First-principles data

With r2SCAN+rVV10, we obtain for Na3Y2TiTe6 (C2/m, #12) a nearest neighbours (Ti–Te) of 2.87 Å, a nearest neighbours (Y–Te) of 3.06 Å and a nearest neighbours (Na–Te) of 3.14 Å.
With r2SCAN, we obtain for LiNiPa2S5 (Cmc21, #36) a nearest neighbours (Ni–S) of 2.14 Å, a nearest neighbours (Li–S) of 2.52 Å and a nearest neighbours (Pa–S) of 2.71 Å.
Calculations on Ba2Sr7 (P-3m1, #164) with r2SCAN (remark: metallic, and in good metals electrons carry most of the heat) yield a bulk over shear modulus of 1.72, a longitudinal sound speed of 2.72 km/s, a transverse sound speed of 1.56 km/s, a mean sound speed of 1.73 km/s, a Debye temperature of 133 K and a minimum lattice thermal conductivity of 0.22 W/(m K).
With r2SCAN shifted to the HSE06 gap + spin-orbit coupling, we obtain for NaPaF6 (Fm-3m, #225) an onset of direct absorption at 10 per μm of 7.98 eV, a direct absorption at 589 nm of 0.00 per μm and an efficiency of an ideal solar cell 0.5 μm thick by direct absorption of 0.0 %.
Calculations on MnIr8 (I4/mmm) with r2SCAN yield a calculated band gap of 0.00 eV.
With r2SCAN, we obtain for Mg5Ag5Zn2 (R-3m, #166) a shear modulus of 25.5 GPa, a Young's modulus of 68.3 GPa, a Poisson ratio of 0.34, a density of 6.05 g/cm³, a hydrostatic bulk modulus of 70.2 GPa and a universal anisotropy index of 1.9.
With r2SCAN+U+rVV10, we obtain for C6H18N2O10Te2V2 (P21/c) a gap slope with pressure of -54.6 meV/GPa, a calculated gap slope with log volume of 1.37 eV, a calculated least direct gap slope with log volume of 1.47 eV and a hydrostatic bulk modulus of 25.1 GPa.
With r2SCAN+rVV10, we obtain for Tl3U3ZrS8 (R-3m, #166) a spin polarisation of current of 99 %.
Calculations on CsSCN (caesium thiocyanate) (Pnma, #62) with r2SCAN+rVV10 yield an electron effective mass of 1.00 electron masses.
With r2SCAN, we obtain for La2Au3Ga4Sn (P-4m2, #115) an electrons per atom (filled shells, La 5d) of 2.1, a band centre from the Fermi level (filled shells, La 5d) of -2.49 eV, an electrons per atom (filled shells, La 4f) of 0.2, a band centre from the Fermi level (filled shells, La 4f) of -1.80 eV, an electrons per atom (filled shells, Au 5d) of 9.5 and a band centre from the Fermi level (filled shells, Au 5d) of -5.30 eV.
Calculations on NaLiTa2Se4 (P-3m1, #164) with r2SCAN shifted to the HSE06 gap yield a refractive index at 589 nm (across c) of 4.95 and a refractive index at 589 nm (along c) of 3.43.
With r2SCAN, we obtain for Y2CoIr2 (Immm) (remark: metallic, and in good metals electrons carry most of the heat) a bulk over shear modulus of 3.25, a longitudinal sound speed of 4.27 km/s, a transverse sound speed of 2.00 km/s, a mean sound speed of 2.25 km/s, a Debye temperature of 248 K and a minimum lattice thermal conductivity of 0.63 W/(m K).